According to r2SCAN, Re4Ga3Si5 in P4mm has a magnetic moment per atom of 0.0 μ_B/atom.
According to r2SCAN, tetragonal thulium nickel borocarbide in I4/mmm (remark: 4f moments left out) has a magnetic moment per atom of 0.0 μ_B/atom.
According to r2SCAN+rVV10, tetragonal antimony oxybromide in P4/nmm has a magnetic moment per atom of 0.0 μ_B/atom.
According to PBE, ThCu2 in P6/mmm has a magnetic moment per atom of 0.0 μ_B/atom.
At the r2SCAN level, hexagonal SnCdSm in P-62m (remark: 4f moments left out) shows a magnetic moment per atom of 0.0 μ_B/atom.
At the r2SCAN level, hexagonal Al7CuTh4 in P-6m2 shows a magnetic moment per atom of 0.0 μ_B/atom.
According to r2SCAN, trigonal Al8ZnAs9 in P3m1 has a magnetic moment per atom of 0.0 μ_B/atom.
According to r2SCAN+rVV10, LaTeCl in Pnma has a magnetic moment per atom of 0.0 μ_B/atom.
According to PBE, trigonal AlPt6Ni2 in P-31m has a magnetic moment per atom of 0.0 μ_B/atom.
According to r2SCAN, tetragonal Co4La3Ge2Si2 in I4/mmm has a magnetic moment per atom of 0.0 μ_B/atom.
According to r2SCAN, Li2ZnCl4 in I-42m has a magnetic moment per atom of 0.0 μ_B/atom.
At the optB86b-vdW level, AsF5 in P63/mmc shows a magnetic moment per atom of 0.0 μ_B/atom.